Computed values

r2SCAN with spin–orbit coupling predicts that Fe₆Ga₂C in P4/mmm has an anisotropy constant K of 0.25 MJ/m³, a magnetic anisotropy energy (MAE) of 0.027 meV per magnetic atom, an anisotropy field of 1.0 T, a magnetic hardness parameter √(K/(μ₀M_s²)) of 0.90 and a BH_max limit of 77 kJ/m³.
r2SCAN with spin–orbit coupling predicts that Co2Ni9Ga in P4/mmm has an anisotropy constant K of 0.64 MJ/m³, a magnetic anisotropy energy (MAE) of 0.051 meV per magnetic atom, an anisotropy field of 1.8 T, a magnetic hardness parameter √(K/(μ₀M_s²)) of 1.02 and a BH_max limit of 153 kJ/m³.
r2SCAN with spin–orbit coupling predicts that MoMnRh₂ in I4/mmm has an anisotropy constant K of 0.50 MJ/m³ and a magnetic anisotropy energy (MAE) of 0.18 meV per magnetic atom.
r2SCAN with spin–orbit coupling predicts that Zr₆CrSn₂ in P6̄2m has an anisotropy constant K of 0.076 MJ/m³ and a magnetic anisotropy energy (MAE) of 0.095 meV per magnetic atom.
r2SCAN with spin–orbit coupling predicts that Hf₂NbCo in P4/mmm has an anisotropy constant K of -0.30 MJ/m³ and a magnetic anisotropy energy (MAE) of -0.14 meV per magnetic atom.
r2SCAN with spin–orbit coupling gives CaCo₂GeAs in I4mm an anisotropy constant K of 0.34 MJ/m³ and a magnetic anisotropy energy (MAE) of 0.087 meV per magnetic atom.
r2SCAN with spin–orbit coupling gives FeRh9Zn2 in P4/mmm an anisotropy constant K of 0.018 MJ/m³ and a magnetic anisotropy energy (MAE) of 0.018 meV per magnetic atom.
r2SCAN with spin–orbit coupling predicts that CrMnCo₂ in P4/mmm has an anisotropy constant K of -0.36 MJ/m³ and a magnetic anisotropy energy (MAE) of -0.027 meV per magnetic atom.
r2SCAN with spin–orbit coupling gives FeRhS₄ in P2₁/c an anisotropy constant K of 0.067 MJ/m³ and a magnetic anisotropy energy (MAE) of 0.018 meV per magnetic atom.
r2SCAN with spin–orbit coupling predicts that Cu₂MnSe₄ in Imma has an anisotropy constant K of 0.050 MJ/m³, a magnetic anisotropy energy (MAE) of 0.043 meV per magnetic atom, an anisotropy field of 0.54 T, a magnetic hardness parameter √(K/(μ₀M_s²)) of 1.07 and a BH_max limit of 11 kJ/m³.
r2SCAN with spin–orbit coupling predicts that Sc₂CoCu₂ in I4/mmm has an anisotropy constant K of -0.013 MJ/m³ and a magnetic anisotropy energy (MAE) of -0.0063 meV per magnetic atom.
r2SCAN with spin–orbit coupling predicts that GdI₂ (gadolinium diiodide) in P6₃/mmc has an anisotropy constant K of -1.65 MJ/m³ and a magnetic anisotropy energy (MAE) of -1.1 meV per magnetic atom.
r2SCAN with spin–orbit coupling gives Mg₄FeRh₅ in P4/mmm an anisotropy constant K of -0.37 MJ/m³ and a magnetic anisotropy energy (MAE) of -0.33 meV per magnetic atom.
r2SCAN with spin–orbit coupling gives NbNi₈ in I4/mmm an anisotropy constant K of 0.14 MJ/m³, a magnetic anisotropy energy (MAE) of 0.011 meV per magnetic atom, an anisotropy field of 1.2 T, a magnetic hardness parameter √(K/(μ₀M_s²)) of 1.40 and a BH_max limit of 18 kJ/m³.
r2SCAN with spin–orbit coupling predicts that SrCuOSe in P6₃mc has an anisotropy constant K of -0.090 MJ/m³ and a magnetic anisotropy energy (MAE) of -0.044 meV per magnetic atom.
r2SCAN with spin–orbit coupling gives V3Cr2Co in P4/mmm an anisotropy constant K of -0.15 MJ/m³ and a magnetic anisotropy energy (MAE) of -0.011 meV per magnetic atom.
r2SCAN with spin–orbit coupling predicts that YCo in R3̄m has an anisotropy constant K of 0.31 MJ/m³ and a magnetic anisotropy energy (MAE) of 0.087 meV per magnetic atom.
r2SCAN with spin–orbit coupling predicts that Zr₂CoP in Amm2 has an anisotropy constant K of 0.44 MJ/m³ and a magnetic anisotropy energy (MAE) of 0.19 meV per magnetic atom.
r2SCAN with spin–orbit coupling predicts that FeNi14As in P4/mmm has an anisotropy constant K of 0.24 MJ/m³, a magnetic anisotropy energy (MAE) of 0.017 meV per magnetic atom, an anisotropy field of 0.74 T, a magnetic hardness parameter √(K/(μ₀M_s²)) of 0.67 and a BH_max limit of 131 kJ/m³.
r2SCAN with spin–orbit coupling predicts that Rb₂MnH₅ in P4/mmm has an anisotropy constant K of 0.50 MJ/m³ and a magnetic anisotropy energy (MAE) of 0.45 meV per magnetic atom.
r2SCAN with spin–orbit coupling gives Sc₂CoGaC in P4/mmm an anisotropy constant K of 0.33 MJ/m³ and a magnetic anisotropy energy (MAE) of 0.15 meV per magnetic atom.
r2SCAN with spin–orbit coupling gives FeNi₁₂Al₃ in P4/mmm an anisotropy constant K of -0.080 MJ/m³ and a magnetic anisotropy energy (MAE) of -0.015 meV per magnetic atom.
r2SCAN with spin–orbit coupling predicts that MnFe₂ in I4/mmm has an anisotropy constant K of -1.46 MJ/m³ and a magnetic anisotropy energy (MAE) of -0.11 meV per magnetic atom.
r2SCAN with spin–orbit coupling predicts that Li₄Ca₃Cr₂N₆ in C2/m has an anisotropy constant K of 0.010 MJ/m³ and a magnetic anisotropy energy (MAE) of 0.0055 meV per magnetic atom.